First-principles data

Task: estimate the DFT (PBEsol) result for luzonite-type In3GaAs4 (space group P-43m) (+3% biaxial strain in the (001) plane).
Answer: density 5.398 g/cm3, avg. NN distance r_NN 2.563 Å, minimum first-shell distance around Ga 2.511 Å, d_max from Ga to its first coordination shell 2.511 Å and ε_⊥ (normal to the (001) plane) -3.406 %

Task: estimate the DFT (PBEsol) result for Co (space group Im-3m, No. 229).
Answer: density 9.156 g/cm3, avg. NN distance r_NN 2.403 Å, cell parameter a 2.775 Å and mean Co-site bond distance (CN = 8) 2.403 Å
When it is measured, a = 2.827 Å (bcc). When Co (α, hcp, P63/mmc) is measured, the density is 8.9 g/cm³ (293 K).

Task: estimate the DFT (PBEsol) result for MgCl2 (space group Pnnm).
Answer: density 2.469 g/cm3, avg. NN distance r_NN 2.478 Å, cell parameter a 5.758 Å, b-axis lattice constant 6.026 Å, cell parameter along the c axis 3.690 Å and mean Mg-site bond distance (CN = 6) 2.499 Å
When MgCl2 (R-3m) is measured, the density is 2.325 g/cm³ (298 K).

Q: What does DFT (PBE) give for HfNbSi4 (space group Amm2, No. 38)?
A: The density is 6.752 g/cm3, the avg. NN distance r_NN is 2.550 Å, the cell parameter a is 3.631 Å, the b-axis lattice constant is 3.624 Å, the cell parameter along the c axis is 14.35 Å and the mean Nb-site bond distance (CN = 10) is 2.729 Å.

Task: estimate the DFT (PBE) result for Ta3IrO8 (space group P2/m, No. 10).
Answer: density 10.05 g/cm3, avg. NN distance r_NN 2.001 Å, cell parameter a 4.843 Å, b-axis lattice constant 3.045 Å, cell parameter along the c axis 9.671 Å and β angle of the conventional unit cell 90.46 deg

Task: estimate the DFT (PBEsol) result for Ti4Al2CP (space group P-3m1).
Answer: density 4.011 g/cm3, avg. NN distance r_NN 2.384 Å, cell parameter a 3.138 Å, cell parameter along the c axis 14.00 Å and mean P-site bond distance (CN = 6) 2.340 Å

Task: estimate the PBE+D3(BJ) result for WS3 (space group P6/mmm, No. 191).
Answer: density 4.243 g/cm3, avg. NN distance r_NN 2.330 Å, cell parameter a 9.040 Å, cell parameter along the c axis 4.646 Å and minimum nearest-neighbour distance for W 2.323 Å

Q: What does r2SCAN meta-GGA give for AgNaBeF4 (space group P63, No. 173)?
A: The density is 3.884 g/cm3, the avg. NN distance r_NN is 1.754 Å, the cell parameter a is 5.198 Å, the cell parameter along the c axis is 7.888 Å and the mean Ag-site bond distance (CN = 9) is 2.697 Å.